## tetragonal In2AsP (P-4m2), Ni in an interstitial position (Ni_{i})
the study of a defect (r²SCAN+rVV10, against HSE06's band edges) results
ΔHf of the defect at EF = E_VBM + Eg/2 in its most favorable growth limit: 1.79 eV
ΔEf of the interstitial (EF at mid-gap, μ of the pure element): 1.28 eV

## (11-1)-oriented monoclinic Ag3Mg9Sr surface (C2/m)
DFT-r2SCAN results
remark: on the second side of (11−1), next to Ag, Mg and Sr
r²SCAN co-adsorption energy of adjacent H2 fragments: -0.37 eV

## Ca2Pd2Ag (Immm), (011) surface
DFT-r2SCAN results
surface energy σ: 1.0 J m⁻²

## Ce2NiRu (P21/c), (010) surface, no spin
DFT-r2SCAN results
surface energy σ: 1.0 J m⁻²